Calculated properties

- CdClI3Rb2 (space group No. 71): EV93 average electron effective mass 0.49 m0
- HKRb2Te (space group No. 123): PBEsol+D3 average electron effective mass 0.50 m0
- Au3C6K2Na (space group No. 12): WC average electron effective mass 0.38 m0
- Au2S4SiZn (space group No. 82): PBEsol average electron effective mass 0.11 m0
- K2O5P2S (space group No. 44): PBEsol average electron effective mass 0.63 m0
- CrGaS3 (space group No. 36): r2SCAN+rVV10 average electron effective mass 1.01 m0
- GaIn5S3Se3 (space group No. 156): HSE06+D3(BJ) average electron effective mass 0.15 m0
- AsKLiNa (space group No. 160): TASK average electron effective mass 0.30 m0
- Al4InP3Se3 (space group No. 25): r2SCAN average electron effective mass 0.38 m0
- ordered Hf0.75Zr0.25O2 (space group No. 1): r2SCAN average electron effective mass 1.48 m0
- MoN3Sc (space group No. 26): LDA average electron effective mass 0.87 m0
- Be2CdTe4Zn (space group No. 156): PBEsol+U average electron effective mass 0.37 m0
- Ga2Al2N3P (space group Cmm2): r2SCAN average electron effective mass 0.25 m0
- Br6SnZr (space group No. 148): PBEsol average electron effective mass 0.51 m0
- Al2CO (space group No. 166): vdW-DF average electron effective mass 0.28 m0
- AlAs2Ga2InSb2 (space group No. 38): HSE06 (remark: doubtful) average electron effective mass 0.06 m0
- CaSn2S3 (space group P-3m1): TM average electron effective mass 0.22 m0
- CsLiSe (space group No. 187): MGGAC average electron effective mass 0.39 m0
- Br3Cu2IK6 (space group No. 5): rev-vdW-DF2 (remark: doubtful) average electron effective mass 0.72 m0
- Al4SnAs2Se (space group I-42m): r2SCAN average electron effective mass 0.30 m0
- As4BeGe2Zn (space group No. 82): PBEsol+D3(BJ) average electron effective mass 0.20 m0
- AsBrSe (space group No. 160): LDA average electron effective mass 0.35 m0
- At3KNa2 (space group No. 164): r2SCAN+SOC average electron effective mass 0.22 m0
- GaInTe5 (space group No. 82): TASK average electron effective mass 0.26 m0